{"formula": "rutile cell of 8 TiO2 formula units with 1 Ti replaced with Bi and 1 H inserted interstitially", "case": "space group P1, lowest-energy configuration sampled, fully relaxed at zero pressure, a ≤ b in the parent rutile frame", "xc": "DFT (PBEsol)", "remark": "not checked against measurements", "lattice constant a [Å]": 4.718, "lattice constant b [Å]": 4.856, "lattice constant c [Å]": 3.023, "volume per formula unit [Å³]": 34.50, "largest deviation of a cell angle from 90° [degrees]": 4.9}
{"formula": "cubic cadmium telluride", "sg": "F-43m", "case": "(111) coherent twin boundary, rotation-type twin, normal tensile strain ε⊥ = 3%, enthalpy at the fixed stress of that strain", "xc": "LDA on r2SCAN geometries", "remark": "not checked against measurements", "fault energy [mJ/m²]": 5.7}
{"formula": "the reaction NH2* + O* → NH* + OH* on Al-terminated Al3Ti(110)", "xc": "harmonic transition-state theory on r2SCAN+rVV10//rev-vdW-DF2", "remark": "the same calculation in rev-vdW-DF2 missed its lab check on barriers", "log10 of the forward rate constant in s⁻¹ (200 °C, per site at unit coverages)": 5.0, "log10 of the forward rate constant in s⁻¹ (300 °C, per site at unit coverages)": 6.4, "log10 of the forward rate constant in s⁻¹ (400 °C, per site at unit coverages)": 7.3, "log10 of the backward rate constant in s⁻¹ (300 °C, per site at unit coverages)": 11.0}
{"formula": "amorphous SiO2 surface bearing 4.1 OH groups per nm²", "case": "reaction O-[C4H12NSi]* + Hf(OtBu)4 → O-Hf(OtBu)3* + [C4H12NSi]OtBu (Hf(OtBu)4 = tetrakis(tert-butoxo)hafnium) at a full inhibitor layer of bis(dimethylamino)dimethylsilane (bound by SiMe2(NMe2)2 + H* → SiC4H12N* + C2H7N; 2.1 per nm²), surface cell area 1.45 nm²", "xc": "rev-vdW-DF2//r2SCAN+rVV10", "remark": "not checked against measurements; one patch of a glass that a learned potential made; the slab has a lower form", "transition-state energy (relative to the separated reactants) [eV]": 2.35, "reaction energy (from the separated reactants to the adsorbed products) [eV]": 1.76, "reaction energy (from the separated reactants to the separated products) [eV]": 0.31}